First-principles data

We ran HSE on an Al dopant on a Sn site paired with a Nb dopant on a Sn site (Al_{Sn}–Nb_{Sn}) in cassiterite (tin dioxide) (charge state +1, total spin 1/2, point group approx. Cs) and found that its spin population summed over all Al atoms is -0.01 electrons, its spin population summed over all Nb atoms is 0.00 electrons, its spin population summed over all O atoms is 1.02 electrons and its spin population summed over all Sn atoms is -0.01 electrons.